{"compound": "BaSrLaRuO6", "space_group": "R3", "method": "rSCAN", "remark": "not the ground state", "magnetic moment [μ_B/atom]": 0.30}
{"compound": "Ba2RuRhGe2", "space_group": "P-4m2", "method": "vdW-DF-C09", "K0 [GPa]": 42}